[r²SCAN-L] HfVGa in P4/nmm, No. 129: near-Fermi-level density of states (DOS, window half-width ≈ 0.2 eV) = 0.837 states/eV per atom
[r²SCAN+SOC] BaPdZnIn in R3m, No. 160: near-Fermi-level density of states (DOS, window half-width ≈ 0.2 eV) = 0.490 states/eV per atom, average electron speed at the Fermi level = 5.059 10⁵ m/s
[SG4] In4BAs3Sb2 in R3m: near-Fermi-level density of states (DOS, window half-width ≈ 0.2 eV) = 0.087 states/eV per atom
[DFT-PBEsol] L12 VRh3, [001] axis strained uniaxially by -1.2%: near-Fermi-level density of states (DOS, window half-width ≈ 0.2 eV) = 0.584 states/eV per atom, average electron speed at the Fermi level = 4.914 10⁵ m/s, strain energy = 1.981 meV atom⁻¹, uniaxial stress (tension positive) = -4.056 GPa
[vdW-DF-cx] TiZn3 in P63/mmc, No. 194: near-Fermi-level density of states (DOS, window half-width ≈ 0.2 eV) = 0.508 states/eV per atom
[AM05] AlCu in P6/mmm, No. 191, [1-100] axis strained uniaxially by -2.4%: near-Fermi-level density of states (DOS, window half-width ≈ 0.2 eV) = 0.301 states/eV per atom, strain energy = 3.415 meV atom⁻¹, uniaxial stress (tension positive) = -3.264 GPa
[DFT-PBEsol] CuTlO2 in R-3m: near-Fermi-level density of states (DOS, window half-width ≈ 0.2 eV) = 0.676 states/eV per atom, average electron speed at the Fermi level = 1.516 10⁵ m/s
[HISS] SrCaAu2Ga2 in P-3m1, No. 164, +1.5% strain along the [1-100] axis, no transverse cell relaxation: near-Fermi-level density of states (DOS, window half-width ≈ 0.2 eV) = 0.420 states/eV per atom, strain energy = 1.760 meV atom⁻¹, uniaxial stress (tension positive) = 1.725 GPa
[vdW-DF-cx] Ti3IrAgIn3 in P-6, No. 174 (remark: doubtful: the average over energy may be far from the value at the Fermi level itself, and can even change the other way): near-Fermi-level density of states (DOS, window half-width ≈ 0.2 eV) = 0.820 states/eV per atom
[WC] Zn3Si in Cmmm, No. 65: near-Fermi-level density of states (DOS, window half-width ≈ 0.2 eV) = 0.278 states/eV per atom, average electron speed at the Fermi level = 13.23 10⁵ m/s
[BEEF-vdW] CrReNi8 in P4/m, No. 83: near-Fermi-level density of states (DOS, window half-width ≈ 0.2 eV) = 1.113 states/eV per atom
[hybrid DFT (HSE06)] B19 VPt in Pmma, +3% uniaxial strain along [001]: near-Fermi-level density of states (DOS, window half-width ≈ 0.2 eV) = 0.814 states/eV per atom, average electron speed at the Fermi level = 4.061 10⁵ m/s, strain energy = 9.778 meV atom⁻¹, uniaxial stress (tension positive) = 7.320 GPa